Calculated properties

Within HSE06 ΔSCF on r2SCAN+rVV10 geometries, a C atom (in C3H7O; bonded to 3 H and C; one of 2 alike) of reacted acetone (turned into C3H7O (with H from the slab, on Si)) on Si(100)(2×1) with 0.5 ML OH and 0.5 ML H paired on each dimer, with OH confined to one side of the row (adsorption density 0.85 nm⁻²) (remark: other products may be lower) is found to have a core-level C 1s binding energy (from the vacuum level of the adsorbate-free surface, calibrated to one measured line) of 289.09 eV. A C atom (in C9H24HfN3; bonded to 3 H and C; one of 3 alike) of the adsorbed product of the step Hf(NEtMe)4 → Hf(NEtMe)3* + NEtMe* on wurtzite (B4) ZnO with a bare (10-10) surface (adsorption density 0.75 nm⁻²) was studied in PBEsol ΔSCF on r2SCAN+rVV10 geometries (remark: its lab check passed, but had no case like this; the product may have lower forms), where its core-level C 1s binding energy (from the vacuum level of the adsorbate-free surface, calibrated to one measured line) equals 290.06 eV. Within RPBE ΔSCF on r2SCAN+rVV10 geometries, a C atom (in C8H10O2Ru; bonded to 3 C and Ru; one of 2 alike) of the adsorbed product of the step Ru(dmbd)(CO)3 → Ru(dmbd)(CO)2* + CO* (dmbd = 2,3-dimethylbutadiene) on bare Mo(110) (coverage 0.89 per nm²) (remark: its lab check passed, but had no case like this; the product may have lower forms; a charge-transfer final state, so the main line may lie higher) is found to have a core-level C 1s binding energy (from the Fermi level, calibrated to one measured line) of 284.66 eV. Within PBEsol ΔSCF on r2SCAN+rVV10 geometries, a C atom (in C13H17Hf; bonded to 3 C and Hf; one of 2 alike) of the adsorbed product of the step O-H* + Hf(MeCp)2Me(OMe) → O-Hf(MeCp)2Me* + MeOH on α-cristobalite SiO₂ (101) with silanol number αOH = 4.9 nm⁻² (single silanols) (adsorption density 0.61 nm⁻²) (remark: its lab check passed, but had no case like this; the product may have lower forms) is found to have a core-level C 1s binding energy (from the vacuum level of the adsorbate-free surface, calibrated to one measured line) of 290.32 eV. Within HSE06 ΔSCF on r2SCAN+rVV10 geometries, a C atom (bonded to 2 H, O and C) of intact adsorbed SiMe3(OEt) on amorphous Al₂O₃ surface with OH at an areal density of 7.2 nm⁻² (adsorption density 0.90 nm⁻²) (remark: its lab check passed, but had no case like this; one small patch, and a learned potential made the glass; the surface is metastable, as it has a lower form) is found to have a core-level C 1s binding energy (from the vacuum level of the adsorbate-free surface, calibrated to one measured line) of 292.41 eV. Within PBEsol ΔSCF on r2SCAN+rVV10 geometries, a C atom (in C2H6N; bonded to 3 H and N; one of 2 alike) of the adsorbed product of the step HfCp(NMe2)3 → Hf(C5H5)(NMe2)2* + NMe2* on clean monoclinic HfO₂(-111) surface (adsorption density 0.76 nm⁻²) (remark: its lab check passed, but had no case like this; the product may have lower forms) is found to have a core-level C 1s binding energy (from the vacuum level of the adsorbate-free surface, calibrated to one measured line) of 289.96 eV. Within PBEsol ΔSCF on r2SCAN+rVV10 geometries, a C atom (in C2H6N; bonded to 3 H and N; one of 2 alike) of the adsorbed product of the step SiMe3(NMe2) → SiMe3* + NMe2* on GaN(10-10) (clean surface) (adsorption density 1.01 nm⁻²) (remark: its lab check passed, but had no case like this; the product may have lower forms) is found to have a core-level C 1s binding energy (from the vacuum level of the adsorbate-free surface, calibrated to one measured line) of 289.86 eV. Within PBEsol ΔSCF on r2SCAN+rVV10 geometries, a C atom (bonded to H, C and N; one of 2 alike) of intact adsorbed 1,3-dimethylimidazol-2-ylidene on bare Cu(111) (coverage 1.14 per nm²) (remark: its lab check passed, but had no case like this; the hole is probably overscreened in this small cell; a charge-transfer final state, so the main line may lie higher) is found to have a core-level C 1s binding energy (from the Fermi level, calibrated to one measured line) of 286.14 eV. Within r2SCAN ΔSCF on r2SCAN+rVV10 geometries, a C atom (bonded to H, N and 2 C; C-N 1.48 Å, C-C 1.52 to 1.53 Å) of intact adsorbed SiH3(NiPr2) on adsorbate-free Ru(0001) (adsorption density 0.99 nm⁻²) (remark: its lab check passed, but had no case like this; at best metastable, as a reacted form is lower) is found to have a core-level C 1s binding energy (from the Fermi level, calibrated to one measured line) of 285.40 eV. A C atom (in C2H6Si; bonded to 3 H and Si; one of 2 alike) of reacted SiMe3Cl (split into C2H6Si (on Co), CH3 (on Co) and Cl (on Co)) on bare Co(0001) (coverage 1.19 per nm²) was studied in PBEsol ΔSCF on r2SCAN+rVV10 geometries (remark: its lab check passed, but had no case like this; other products may be lower), where its core-level C 1s binding energy (from the Fermi level, calibrated to one measured line) equals 283.78 eV. Within HSE06 ΔSCF on r2SCAN+rVV10 geometries, a C atom (in C5H5Mg; bonded to H, 2 C and Mg; one of 5 alike) of the adsorbed product of the step O-H* + MgCp2 → O-Mg(C5H5)* + CpH on (111) facet of MgO, hydroxylated to 13.1 bridging OH per nm² (adsorption density 1.09 nm⁻²) (remark: its lab check passed, but had no case like this; the product may have lower forms) is found to have a core-level C 1s binding energy (from the vacuum level of the adsorbate-free surface, calibrated to one measured line) of 287.42 eV. A C atom (in C5MoO5; bonded to O and Mo; one of 2 alike) of reacted Mo(CO)6 (split into C5MoO5 (on Al and Ru) and CO (on Al and Ru)) on bare RuAl(110) (coverage 1.00 per nm²) was studied in r2SCAN ΔSCF on r2SCAN+rVV10 geometries (remark: its lab check passed, but had no case like this; other products may be lower), where its core-level C 1s binding energy (from the Fermi level, calibrated to one measured line) equals 285.72 eV.